rev-vdW-DF2//r2SCAN+rVV10 gives the reaction C6H13S* + H2 → HexSH + H* at a full inhibitor layer of hexanethiol (bound by HexSH → C6H13S* + ½ H2; 5.7 per nm²) on bare (0001) face of ruthenium (1.57 nm² supercell) (remark: r2SCAN+rVV10 missed its lab check on layers' densities and losses; a higher saddle may lie on the way; a lower path may exist) a saddle-point energy relative to the isolated reactants of 1.00 eV and a maximum barrier from a local minimum on the reaction path of 0.90 eV.
rev-vdW-DF2//r2SCAN+rVV10 gives the reaction [C4H9S]* + Ru(EtCp)2 → EtCp* + [C4H9S]Ru(EtCp) (Ru(EtCp)2 = bis(ethylcyclopentadienyl)ruthenium) at a full inhibitor layer of butanethiol (bound by BuSH + OH* → C4H9S* + H2O; 3.3 per nm²), less one molecule per cell, on a-HfO2 (6.7 OH/nm²) (1.19 nm² supercell) (remark: not checked against measurements; a lower path may exist; from a constrained structure, not a true saddle; one patch of a glass that a learned potential made; the constraint may raise the top; the true top may be higher) a saddle-point energy relative to the isolated reactants of 3.01 eV and an energy barrier with respect to the adsorbed state of 4.01 eV.
PBE0-D3(BJ) on r2SCAN+rVV10 geometries gives the reaction Si-C + CH3OH → Si-OCH3 + H-C of one molecule with one Si-C bond in hydrogenated amorphous silicon carbonitride (a-SiCN:H, 39 at.% H, Si36N22C28H54 cell) (3 typical bonds, averaged) (remark: barely checked against measurements; the glass is a bond-switching model; probably about 0.2 eV too low, to judge by coupled cluster on molecules; many such bonds gave no path) a transition-state energy relative to the gas-phase molecule and pristine glass of 2.58 eV and an activation energy E_a from the lowest-energy pre-reaction state at the bond of 3.12 eV.
optB88-vdW//r2SCAN+rVV10 gives the reaction [C2H5S]* + Mo(CO)6 → [C2H5S]Mo(CO)5* + CO at a full inhibitor layer of ethanethiol (bound by EtSH → C2H5S* + ½ H2; 6.1 per nm²), less one molecule per cell, on bare (110) face of tungsten (1.48 nm² supercell) (remark: not checked against measurements; an unconfirmed saddle; other bonds change too) a saddle-point energy relative to the isolated reactants of 0.27 eV and an energy barrier with respect to the adsorbed state of 0.67 eV.
rev-vdW-DF2//r2SCAN+rVV10 gives the reaction N-H* + Hf(NMe2)4 → N-Hf(NMe2)3* + HNMe2 (Hf(NMe2)4 = tetrakis(dimethylamido)hafnium) at a full inhibitor layer of trichloro(propyl)silane (bound by Si(nPr)Cl3 + H* → SiC3H7Cl2* + HCl; 2.6 per nm²), less one molecule per cell, on amorphous Si3N4 with 4.3 NH2 and 4.3 NH per nm² (1.16 nm² cell) (remark: not checked against measurements; its edge-sharing tetrahedra may be unusually reactive; one patch of a glass that a learned potential made; the slab has a lower form) a saddle-point energy relative to the isolated reactants of 0.75 eV, an energy barrier with respect to the adsorbed state of 1.31 eV, a transition-state energy difference between the inhibited and uninhibited surfaces (inhibited − uninhibited, each at its best site) of 1.38 eV, a reaction energy with the products still adsorbed, referenced to the separated reactants of 0.50 eV and a reaction energy from the separated reactants to the separated products of 0.34 eV.
r2SCAN+rVV10 gives the reaction O-H* + MoCl5 → O-MoCl4* + HCl at a full inhibitor layer of acetylacetone (enol) (bound by Hacac + OH* → C5H7O2* + H2O; 3.0 per nm²) on hydroxylated m-ZrO2(-111) slab carrying 4.5 bridging OH per nm² (1.33 nm² supercell) (remark: not checked against measurements; an unconfirmed saddle) a saddle-point energy relative to the isolated reactants of 1.15 eV and a transition-state energy difference between the inhibited and uninhibited surfaces (inhibited − uninhibited, each at its best site) of 3.24 eV.
optB88-vdW//r2SCAN+rVV10 predicts that the reaction MoO2Cl2 → MoO2Cl2* (between the inhibitors) at a full inhibitor layer of butanoic acid (bound by nPrCOOH → C4H7O* + O* + ½ H2; 3.9 per nm²) on bare (110) face of molybdenum (1.54 nm² supercell) (remark: not checked against measurements; a lower path may exist; the inhibitors move aside, over an unknown barrier; the top may be a constrained point on the way into the layer) has a saddle-point energy relative to the isolated reactants of -0.39 eV and an energy barrier with respect to the adsorbed state of 0.77 eV.
HSE06-D3(BJ)//r2SCAN+rVV10 predicts that the reaction O-H* + Ru(EtCp)2 → O-Ru(EtCp)* + EtCpH (Ru(EtCp)2 = bis(ethylcyclopentadienyl)ruthenium) at a full inhibitor layer of butylphosphonic acid (bound by BuPO3H2 + OH* → PC4H10O3* + H2O; 5.4 per nm²), less one molecule per cell, on amorphous Al2O3 with 7.2 OH per nm² (1.11 nm² cell) (remark: not checked against measurements; a structure isn't fully relaxed; from a constrained structure, not a true saddle; one patch of a glass that a learned potential made; the reference layer relaxed to a lower form; the slab has a lower form) has a saddle-point energy relative to the isolated reactants of 5.69 eV, an energy barrier with respect to the adsorbed state of 6.50 eV and a transition-state energy difference between the inhibited and uninhibited surfaces (inhibited − uninhibited, each at its best site) of 4.74 eV.
r2SCAN on r2SCAN+rVV10 geometries gives the reaction P-O + HF → P-F + H-O of one molecule with one P-O bond in borophosphosilicate glass with three B and two P to 14 Si (modelled as Si28B6P4O75) (at one 1.57 Å bond picked for a low transition state and for a low product, with the attacked P bonded to 4 O, and the leaving O to 1 P and 1 Si at an angle of 151° to the bond) (remark: barely checked against measurements; the glass is a bond-switching model; other bonds change too; probably about 0.2 eV too low, to judge by coupled cluster on molecules; the highest of 2 saddles; the H passes by way of another atom; a higher saddle may lie on the way) a transition-state energy relative to the gas-phase molecule and pristine glass of 0.47 eV and an activation energy E_a from the lowest-energy pre-reaction state at the bond of 1.02 eV.
rev-vdW-DF2 on r2SCAN+rVV10 geometries gives the reaction Si-F + HCl → Si-Cl + HF of one molecule with one Si-F bond in amorphous silicon oxyfluoride (SiOF) whose F atomic fraction is 7% (represented by Si36F8O68) (at one 1.58 Å Si–F bond selected for a low product energy, attacked Si coordinated by 1 F and 3 O, leaving F by 1 Si) (remark: barely checked against measurements; the glass is a bond-switching model; probably about 0.2 eV too low, to judge by coupled cluster on molecules) a transition-state energy relative to the gas-phase molecule and pristine glass of 1.38 eV and an activation energy E_a from the lowest-energy pre-reaction state at the bond of 1.76 eV.
rev-vdW-DF2//r2SCAN+rVV10 predicts that the reaction O-H* + RuCp2 → O-Ru(C5H5)* + CpH (RuCp2 = bis(cyclopentadienyl)ruthenium) at a full inhibitor layer of bis(dimethylamino)dimethylsilane (bound by SiMe2(NMe2)2 + H* → SiC4H12N* + C2H7N; 2.1 per nm²) on a-SiO2 (4.1 OH/nm²) (1.45 nm² supercell) (remark: not checked against measurements; an unconfirmed saddle; one patch of a glass that a learned potential made; the slab has a lower form) has a saddle-point energy relative to the isolated reactants of 1.75 eV, an energy barrier with respect to the adsorbed state of 2.45 eV and a transition-state energy difference between the inhibited and uninhibited surfaces (inhibited − uninhibited, each at its best site) of 1.11 eV.
HSE06-D3(BJ)//r2SCAN+rVV10 gives the reaction [C5H7O2]* + MoCl5 → Cl* + [C5H7O2]MoCl4* at a full inhibitor layer of acetylacetone (enol) (bound by Hacac + OH* → C5H7O2* + H2O; 3.1 per nm²) on amorphous Ta2O5 with 4.7 OH per nm² (1.27 nm² cell) (remark: not checked against measurements; a higher saddle may lie on the way; an unconfirmed saddle; one patch of a glass that a learned potential made; the slab has a lower form) a saddle-point energy relative to the isolated reactants of 0.34 eV and an energy barrier with respect to the adsorbed state of 1.45 eV.